DFT results

With PET-OMat-S (machine-learned potential), we obtain for the (1 1 0) AlNiRh₂ surface in Fm3̄m (8.3 Å thick film) a surface energy of 1.91 J/m².
Calculations on the (0 0 1) BiSn₂Ag surface in Cmcm (17.1 Å thick film) with DFT (LDA) (remark: doubtful: it includes the strain energy of another functional's geometry) yield a surface energy of 0.64 J/m².
With DFT (r2SCAN), we obtain for the (112̄0) Co₃Ru surface in P6̄m2 (6.4 Å thick film) a magnetic moment of 1.53 μB per atom.
With N12, we obtain for W replacing Ta (W_Ta) (site 2 of 2) in MoVTa₄C₄ in P1̄ (1/12 substitution) (remark: doubtful: it includes the strain energy of another functional's geometry) a substitution energy of 0.88 eV.
Calculations on In replacing Cu (In_Cu) in AlCuAg₂Se₄ in I4̄ (1/4 substitution) with PBEsol+DMFT yield a largest lasting moment of a d shell in the paramagnet of 0.026 μB and a largest instantaneous moment of a d shell of 0.404 μB.
Calculations on TiZr₇Ni₈ in I4/mmm with DFT (r2SCAN) yield a formation energy of -0.34 eV per atom.
With r2SCAN+rVV10, we obtain for Ca replacing Tl (Ca_Tl) (next to 3 S) in Tl₃SCl in C2/m (1/18 substitution) a substitution energy of -2.06 eV.
Calculations on the (112̄0) AuBa₂O₂Br surface in R3̄m (4.3 Å thick film) with DFT-PBEsol yield a calculated band gap of 2.24 eV.
Calculations on Nb3Mo13 in Pm-3m with r2SCAN+SOC yield a density of states within about 0.4 eV of the Fermi level of 0.471 states/eV per atom.
With rVV10, we obtain for a nanosheet of Ga₃In₅Te₂Se₆ in Cm (1-layer slab) a calculated band gap of 1.28 eV.
Calculations on a neutral vacancy on the Sc sublattice (V_Sc) in Pd₃Sc₂Mg in P4/mmm (supercell of 24 atoms) with optB86b-vdW yield a density of states within about 0.4 eV of the Fermi level of 0.560 states/eV per atom.
Calculations on Ir₂TaTi in P4/mmm with DFT (r2SCAN) yield a lattice constant a of 2.919 Å and a lattice constant c of 7.194 Å.
With DFT (r2SCAN), we obtain for Hg replacing Al (Hg_Al) (11-fold site) in epsilon-Al₈Fe₅ (1/16 substitution) a density of states within about 0.4 eV of the Fermi level of 0.405 states/eV per atom, a spin polarisation near the Fermi level of -44.79 %, a net spin moment of the cell of 17.42 μB and a largest spin moment on one atom of 2.348 μB.
Calculations on In₃Hg₂Ag₃Se₈ in P4̄ with r2SCAN+D4 yield a volume of 28.1 Å³ per atom.
Calculations on In replacing Ag (In_Ag) in Ag₂Pd₉Fe in P4/mmm (1/4 substitution) with PBEsol+DMFT yield a largest lasting moment of a d shell in the paramagnet of 2.873 μB and a largest instantaneous moment of a d shell of 2.973 μB.
Calculations on MnFe3Co in Cm with HSEsol yield a magnetic moment of 2.70 μB per atom.
Calculations on CuAuRb₂Te₂ in C2/m with PET-OMAD-S (machine-learned potential) yield a bulk modulus of 14 GPa.
Calculations on BiTaY₂O₈ in I4̄m2 with DFT (r2SCAN) yield an electron effective mass of 0.84 electron masses.
With DFT (r2SCAN), we obtain for LaGaAl2O6 in P-1 a formation energy of -3.06 eV per atom.
Calculations on In₂La₆CN in Fm3̄m with PET-OMat-S (machine-learned potential) yield a bulk modulus of 59 GPa.
With HSEsol, we obtain for Hg₂Cd₃STe₄ in P1 a calculated widest gap near the Fermi level of 0.727 eV and a calculated gap between filled and empty levels of 0.727 eV.
With DFT (r2SCAN), we obtain for the (1 0 0) ZnHfMg surface in P4/nmm (8.0 Å thick film) a mean distance to the nearest neighbour of 2.807 Å, a distance between the film's outermost nuclei of 6.729 Å and a shortest distance between two atoms of 2.704 Å.
Calculations on a neutral vacancy on the W sublattice (V_W) (8-fold site) in MoW₂TaAs₆ in Cm (supercell of 30 atoms) with DFT-PBEsol yield a density of states within about 0.4 eV of the Fermi level of 0.442 states/eV per atom.
With hybrid DFT (HSE06), we obtain for Ge substituting for Al in Ta3Ru4Al in P4/mmm (1 in 4) a density of states within about 0.4 eV of the Fermi level of 0.342 states/eV per atom.